DFT results

TiSeTe in P3m1, sheet, 3 layers | rev-vdW-DF2 (remark: doubtful) | work function: 4.97 eV
monoclinic SnPbSi4Ge6(010) surface in Cm, 18.3 Å film | GGA-PBE (remark: doubtful: it includes the strain energy of another functional's geometry) | surface energy γ: 0.96 J m-2
delafossite PdCoO2 in R-3m, (11-20) surface, 4.2 Å film | GGA-PBEsol | ⟨d_NN⟩: 1.855 Å | vertical distance between the film's topmost and bottommost nuclei: 2.790 Å | minimum nearest-neighbour distance: 1.803 Å
Bi2Te3 in R-3m, sheet, 2 layers | PBE+D3(BJ) | ionization potential (IP): 4.98 eV; vs observed: Bi2Te3 (R-3m): ionisation energy 5.3 eV (photoemission threshold)